Task: estimate the HSE06 on r2SCAN geometries result for an O atom (bonded to 2 In, 1 Ga and 1 Zn; 3.14 Å from the defect) at an O vacancy (charge 0; the missing O was bonded to 1 In and 2 Ga; nearest metals Ga at 1.6 Å, Ga at 1.8 Å, In at 2.3 Å, Zn at 2.9 Å and Zn at 3.0 Å) in InGaZnO4 in the amorphous state (remark: such values missed their lab check; a learned potential made the glass).
Answer: C_Q (e²qQ/h) of ¹⁷O -1.30 MHz